Calculated properties

At the r2SCAN level, an O atom (bonded to 3 Ga; 2.77 Å from the defect) (the lower in coupling of 2 such) at an O vacancy holding one H (charge +1; as H on metal; the missing O was bonded to 2 Ga and 1 Zn; nearest metals Ga at 2.0 Å, Ga at 2.0 Å, Zn at 2.6 Å, Ga at 3.1 Å and Ga at 3.3 Å) in amorphous gallium-zinc oxide (5:1 Ga:Zn) (remark: such values missed their lab check; a learned potential made the glass) shows a ¹⁷O quadrupole coupling constant (C_Q) of 5.47 MHz and a ηQ of 0.57.